Simulation summary

Calculations on Sc_{Hf}–F_{O} in o-HfO2 (space group Pca21) (charge +1, spin 1/2, on the O site with 3 Hf at a mean 2.10 Å, about C1 symmetry, nucleus: Hf with 7 O at 2.09 to 2.21 Å, 2.14 Å from the atom with the most spin) with DD-PBE0 on HSE06 geometries (remark: a lower, rearranged state exists; the electron may be partly the host's own; the isotropic part lacks core polarization) yield a ¹⁷⁷Hf isotropic hyperfine parameter a_iso of -19.7 MHz and a ¹⁷⁷Hf dipolar HFC A_dip (A∥ = A_iso + 2A_dip) of -0.75 MHz.
Calculations on the band of the C-H stretch of CH3 bonded to N (the lower in wavenumber of 2 such; 3 modes per cell) at the reacting site after the step Hf(NMe2)4 → Hf(NMe2)3* + NMe2* on bare Ir(111) (1.0 nm² cell) with rev-vdW-DF2 (remark: not checked against measurements; the product may have lower forms) yield a surface-normal component of the infrared intensity per cell of 1.5 km/mol.